Calculated properties

## LaNbO₈Si₂ (space group I4̄m2), (001)-plane biaxial strain: +0.75%
DFT-PBE results
theoretical bandgap energy: 2.28 eV